## CrGa4 in Im-3m
PBE results
density of states within about 0.4 eV of the Fermi level: 0.140 states/eV per atom

## ordered W<sub>0.5</sub>Mo<sub>0.5</sub>N in P-6m2, No. 187
LDA results
density of states within about 0.4 eV of the Fermi level: 0.459 states/eV per atom

## CoMnNi<sub>2</sub> in Pmmm, No. 47, uniaxial strain ∥ [001]: +1%, transverse dimensions constant
AM05 results
density of states within about 0.4 eV of the Fermi level: 1.289 states/eV per atom
largest spin moment on one atom: 2.870 μB

## filled skutterudite Fe<sub>4</sub>LaP<sub>12</sub>, biaxially strained by +2.25% in the (001) plane
LDA results
remark: doubtful
density of states within about 0.4 eV of the Fermi level: 0.292 states/eV per atom